Computed values

- MgInAlO4 (R3m), (11-20) surface, 4.9 Å film: GGA-PBEsol surface energy σ 1.36 J/m²
- (1 1 0)-oriented fluorite-type PtAl₂ surface, 4.2 Å film: GGA-PBEsol (remark: doubtful: it includes the strain energy of another functional's geometry) surface energy σ 1.54 J/m²
- MnCoNi2 (F-43m), (110) surface, 4.0 Å film: MEAM (force field) surface energy σ 1.65 J/m²
- CoPdSi2 (P21), (001) surface, 13.8 Å film: r²SCAN (remark: doubtful: it includes the strain energy of another functional's geometry) surface energy σ 1.23 J/m²
- HfZr2CN2 (P-3m1), (10-10) surface, 8.4 Å film: GGA-PBEsol surface energy σ 2.95 J/m²
- (0 0 1)-oriented fcc Ti surface, 12.3 Å film: MEAM (force field) surface energy σ 2.48 J/m²; vs measured: Ti (P63/mmc): mean surface energy 1.7 J/m²
- YAgTe2 (P-421m), (100) surface, 6.9 Å film: DFT-LDA (remark: doubtful: it includes the strain energy of another functional's geometry) surface energy σ 0.58 J/m²
- (112̄0)-oriented SrPtZnGa surface (R3m), 4.4 Å film: GGA-PBEsol surface energy σ 0.94 J/m²
- (112̄0)-oriented FeNi surface (P6̄m2), 6.3 Å film: PET-OMat-S (machine-learned potential) surface energy σ 2.34 J/m²
- (101̄0)-oriented L11 PtCu surface, 4.7 Å film: GGA-PBE surface energy σ 1.78 J/m²
- (0001)-oriented hexagonal Lu₂O₃ surface, 11.5 Å film: PBE+D3(BJ) (remark: doubtful: it includes the strain energy of another functional's geometry) surface energy σ 1.04 J/m²
- (1 1 0)-oriented TiMoN surface (I4₁md), 7.4 Å film: optB88-vdW surface energy σ 2.90 J/m²
- (112̄0)-oriented RbSbF₆ surface (R3̄), 11.6 Å film: DFT-LDA (remark: doubtful: it includes the strain energy of another functional's geometry) surface energy σ 0.18 J/m²
- (1 0 0)-oriented Ti₂Ni₂GeSi surface (Pmn2₁), 7.3 Å film: GGA-PBEsol (remark: doubtful: it includes the strain energy of another functional's geometry) surface energy σ 2.65 J/m²
- (101̄0)-oriented alpha-Ta₂C surface, 10.8 Å film: GGA-PBE surface energy σ 3.61 J/m²
- (1 0 1)-oriented C16 Al₂Cu surface, 3.8 Å film: GGA-PBEsol (remark: doubtful: it includes the strain energy of another functional's geometry) surface energy σ 1.52 J/m²
- TiTaN (Cmmm), (100) surface, 14.0 Å film: GGA-PBEsol (remark: doubtful: it includes the strain energy of another functional's geometry) surface energy σ 2.68 J/m²
- (1 0 0)-oriented CaPd₂Si₂ surface (I4/mmm), 6.2 Å film: GGA-PBEsol surface energy σ 1.34 J/m²
- (1 1 0)-oriented rock salt CaSe surface, 8.3 Å film: r²SCAN surface energy σ 0.87 J/m²
- (1 1 0)-oriented zinc blende AlSb surface, 19.6 Å film: GGA-PBEsol surface energy σ 0.63 J/m²
- Zr2CN (R-3m), (10-10) surface, 3.8 Å film: PET-OMat-S (machine-learned potential) surface energy σ 2.37 J/m²
- (1 1 1)-oriented NiSi₂ surface (Fm3̄m), 12.4 Å film: GGA-PBEsol surface energy σ 1.20 J/m²
- (0 1 0)-oriented GeSiN₂O surface (Cm), 9.0 Å film: SevenNet-l3i5+D3(BJ) (machine-learned potential) surface energy σ 2.16 J/m²
- (101̄0)-oriented SnO₂ surface (P3₁21), 7.6 Å film: PBE+D3(BJ) surface energy σ 0.97 J/m²